[r2SCAN] rhombohedral Sc₃In₃SnSe₈ [R-3m], at p = 4 GPa: volume = 24.6 Å³/atom
[HSE06] rhombohedral Pb₂LaTaO₆ [R-3]: volume = 15.6 Å³/atom
[rSCAN] L1₁-ordered PtCu: volume = 13.7 Å³/atom
[r2SCAN] cubic CrRuFeAl [F-43m]: volume = 12.6 Å³/atom
[r2SCAN+D3(BJ)] triclinic ordered SnS₁.₅Se₀.₅ [P-1]: volume = 24.1 Å³/atom
[PET-OMat-S (machine-learned potential)] monoclinic LiScHfCoCu₂Al₃ [Pm]: volume = 15.5 Å³/atom
[rev-vdW-DF2] trigonal SiSb₄Te₇ [P-3m1], (0001) plane strained biaxially by +2.4%: volume = 31.9 Å³/atom
[HSE06+D3] rhombohedral C₄Cl₆ [R-3m], at p = 4.5 GPa: volume = 18.2 Å³/atom